Computed values

Q: What does RPBE//r2SCAN+rVV10 give for the etch step (*Si)2(*SiCl)SiCl + Br2(g) → (*Si)2SiBrCl + *SiBrCl (Br2 breaking the Si-Si dimer bond) on Si(100)-(2×1):Cl with one Cl per dimer atom (periodic slab with a lateral area of 1.18 nm²) (remark: r2SCAN+rVV10 missed its lab check on barriers; a ligand bridges two atoms, which the equation doesn't show; a lower path may exist)?
A: The reverse barrier is 0.32 eV.